First-principles data

According to optB88-vdW//rev-vdW-DF2, the formation of 2 O* from surface-bound O2 on the (111) facet of Ir with CO already adsorbed at an areal density of 7.8 nm⁻² (1.03 nm² surface supercell) (remark: not checked against measurements) has a reaction energy (each species adsorbed separately) of -2.13 eV.
At the rev-vdW-DF2 level, the reaction Rh(cod)(Cp)* + O* → Rh(cod)* + cyclo[CH(O)CHCHCHCH]* on Rh(211) (cod: 1,5-cyclooctadiene) (remark: this method puts whole depositions too far uphill; an adsorbate's ring lies on the surface, and has nearly left its metal) shows a reaction energy (each species adsorbed separately) of -0.71 eV.